First-principles data

## orthorhombic BiSrO2I in Cmcm, electron carriers
r2SCAN+SOC results
Seebeck coefficient at 900 K (doping 1e+18 per cm³): -689 μV/K
Seebeck coefficient at 900 K (doping 1e+19 per cm³): -490 μV/K
Seebeck coefficient at 900 K (doping 1e+20 per cm³): -293 μV/K
Seebeck coefficient at 900 K (doping 1e+21 per cm³): -109 μV/K

## orthorhombic CrBi2O6 in Aea2
DFT-r2SCAN results
remark: signs depend on the cell's orientation
ions' part of the Pockels coefficient (r33): -16.7 pm/V
ions' part of the Pockels coefficient (r51): -13.2 pm/V
ions' part of the Pockels coefficient (r13): -8.24 pm/V
ions' part of the Pockels coefficient (r23): -3.12 pm/V
ions' part of the Pockels coefficient (r42): -0.04 pm/V